{"compound": "reconstructed OH-terminated amorphous InGaZnO4 surface with 3.4 HF/nm² added", "system": "recoil ejection of ZnF from the surface, whole-group outward normal kick of ZnF (shared ligands counted), surface bonds 3 Zn-O + 1 F-Zn, Zn depth 1.29 Å below the highest atom, 1.16 nm² cell at 0 K", "method": "r2SCAN", "remark": "a learned potential made the glass; on a coarse k-mesh that may miss the band edges", "calculated VBM–CBM gap of the slab before the recoil kick [eV]": 2.04}
{"compound": "bare Cu2O(111) slab", "system": "recoil ejection of Cu from the surface, Cu knocked outward at 0° to the surface normal, starting 1.23 Å below the highest atom, 1 Cu-O bond to the substrate, 1.24 nm² supercell at 0 K", "method": "r2SCAN", "remark": "on a coarse k-mesh that may miss the band edges", "calculated VBM–CBM gap of the slab before the recoil kick [eV]": 0.89}